Computed values

B2GP-PLYP-D3(BJ)//ωB97X-D3(BJ) gives the electron-induced fragmentation of a free SnCl3(NiPr2) molecule into SnCl3 + NiPr2⁺ + 2e⁻ with the ion in a rearranged structure (remark: not checked against measurements) a 0 K thermochemical threshold energy of 7.66 eV.

B2GP-PLYP-D3(BJ)//ωB97X-D3(BJ) gives the gas-phase DEA pathway of Fe(CO)2(NO) with Fe(CO)2⁻ as the ionic fragment and NO as the neutral fragment (remark: not checked against measurements; a ground state's spin is unsure) a 0 K thermochemical threshold energy of 0.87 eV.

CCSD(T)//ωB97X-D3(BJ) gives the reaction SiH(SiH3)2(g) + e⁻ → SiH3SiH⁻(g) + SiH3⁺(g) + e⁻ (remark: not checked against measurements) a 0 K thermochemical threshold energy of 9.02 eV.

ωB97M-V//ωB97X-D3(BJ) predicts that the gas-phase ion-pair formation e⁻ + InMe2(NCO) → InMe(NCO)⁺ + CH3⁻ + e⁻ (remark: not checked against measurements) has a 0 K thermochemical threshold energy of 9.60 eV.

CCSD(T)//ωB97X-D3(BJ) predicts that the gas-phase dissociative electron attachment e⁻ + SnMe(NH2)2 → Sn(NH2)2⁻ + CH3 (remark: not checked against measurements) has a 0 K thermochemical threshold energy of 0.70 eV.

B2GP-PLYP-D3(BJ)//ωB97X-D3(BJ) gives the gas-phase dissociative ionization e⁻ + SnOI → SnI + O⁺ + 2 e⁻ (remark: not checked against measurements) a 0 K thermochemical threshold energy of 16.89 eV.

PBE0-D3(BJ)//ωB97X-D3(BJ) predicts that the gas-phase dissociative electron attachment e⁻ + SiMe3(OiPr) → SiMe2(OiPr)⁻ + CH3 (remark: not checked against measurements) has a 0 K thermochemical threshold energy of 2.97 eV.

CCSD(T)//ωB97X-D3(BJ) predicts that the gas-phase dissociative ionization e⁻ + SiEt3 → SiEt2 + C2H5⁺ + 2 e⁻ (remark: not checked against measurements) has a 0 K thermochemical threshold energy of 10.59 eV.

PBE0-D3(BJ)//ωB97X-D3(BJ) gives the dissociative attachment process e + RuF(OH) → F + Ru(OH)⁻ in the gas phase (remark: not checked against measurements; a ground state's spin is unsure) a 0 K thermochemical threshold energy of 4.18 eV.

ωB97M-V//ωB97X-D3(BJ) predicts that the gas-phase dissociative electron attachment e⁻ + SiMe2F(NHSiMe3) → SiMe2(NHSiMe3)⁻ + F (remark: not checked against measurements) has a 0 K thermochemical threshold energy of 5.92 eV.

PBE0-D3(BJ)//ωB97X-D3(BJ) predicts that the gas-phase ion-pair process e⁻ + WF5(NCO) → WF5⁺ + NCO⁻ + e⁻ (remark: not checked against measurements) has a 0 K thermochemical threshold energy of 9.38 eV.

ωB97M-V//ωB97X-D3(BJ) predicts that the gas-phase dissociative ionization e⁻ + InH2(SiMe3) → InH2 + SiMe3⁺ + 2 e⁻ (remark: not checked against measurements) has a 0 K thermochemical threshold energy of 8.78 eV.